Calculated properties

With HSE06//r²SCAN+rVV10, we obtain for a single Ag adatom on monolayer MoS2 under 3% of biaxial tension (remark: the same calculation in r2SCAN+rVV10 missed its lab check on barriers) a hopping barrier along the easiest diffusion direction of 0.088 eV. Calculations on H2O* + I* → HI* + OH* on Mo(321) (6.3 I/nm² precoverage) (surface cell area 1.11 nm²) with optB88-vdW//rev-vdW-DF2 (remark: the same calculation in rev-vdW-DF2 missed its lab check on clean surfaces' barriers; an adsorbed state may be short-lived) yield a reverse barrier referenced to the products adsorbed separately of 0.82 eV.